Formula & Space group & Functional & Atomic volume [Å3/atom] \\
\hline
CsAg$_2$YCl$_6$ & R$\bar{3}$ & SevenNet-l3i5 (machine-learned potential) & 35.4 \\